* CsOsO3N (Pnma): r2SCAN calculated Eg^dir (with SOC) 3.35 eV
* Hg3ZrS2Cl6 (P-3m1): r²SCAN+rVV10 calculated Eg^dir (with SOC) 3.28 eV
* Na2UO4 (#65): r2SCAN calculated Eg^dir (with SOC) 1.97 eV
* Na2AcInS4 (#74): r2SCAN calculated Eg^dir (with SOC) 1.53 eV
* Rb3Ba2PaTe6 (C2/m): r²SCAN+rVV10 calculated Eg^dir (with SOC) 1.26 eV
* Cs8Sb2Se (#71): r²SCAN+rVV10 calculated Eg^dir (with SOC) 0.90 eV
* AgInGa4Te8 (#5): r²SCAN+rVV10 calculated Eg^dir (with SOC) 0.39 eV
* K6Sn3As5 (#59): r²SCAN+rVV10 calculated Eg^dir (with SOC) 0.92 eV
* Rb3Th2NpN6 (C2/m): r2SCAN calculated Eg^dir (with SOC) 0.66 eV
* CsRbWSe4 (#11): r²SCAN+rVV10 calculated Eg^dir (with SOC) 1.83 eV
* SrInI2Br (#63): r²SCAN+rVV10 calculated Eg^dir (with SOC) 3.27 eV
* K2AuVSe4 (Fddd): r²SCAN+rVV10 calculated Eg^dir (with SOC) 1.15 eV
* RbMgAuSe2 (Cmme): r²SCAN+rVV10 calculated Eg^dir (with SOC) 2.28 eV
* Tl2Cu2ThSe4 (#12): r²SCAN+rVV10 calculated Eg^dir (with SOC) 1.20 eV
* BePo (#186): r²SCAN+rVV10 calculated Eg^dir (with SOC) 1.37 eV
* Bi2SeS2 (#71): r²SCAN+rVV10 calculated Eg^dir (with SOC) 0.34 eV